{"formula": "gaseous TiEt4", "case": "name: tetraethyltitanium", "xc": "ωB97M-V//ωB97X-D3(BJ)", "ΔE for cation relaxation from the neutral equilibrium structure to a rearranged structure [eV]": -1.22, "energy change of the anion on relaxation from the neutral geometry [eV]": -0.43}
{"formula": "gaseous SbH2(NiPr2)", "case": "name: (diisopropylamido)dihydridoantimony", "xc": "ωB97M-V//ωB97X-D3(BJ)", "remark": "the ion is at best metastable", "E(cation, optimized) − E(cation, neutral geometry) [eV]": -0.51}
{"formula": "gaseous Ni(CO)2(NCMe)", "case": "name: (acetonitrile)dicarbonylnickel", "xc": "ωB97M-V//ωB97X-D3(BJ)", "ΔE for cation relaxation from the neutral equilibrium structure to a rearranged structure [eV]": -1.67}